Calculated properties

Within SCAN+rVV10, Zr$_{2}$TiVAs$_{2}$ [Immm] (remark: doubtful) is found to have an excess enthalpy over a mechanical mixture of I4/mmm ZrTiAs and I4/mmm ZrVAs of -18.09 meV per atom.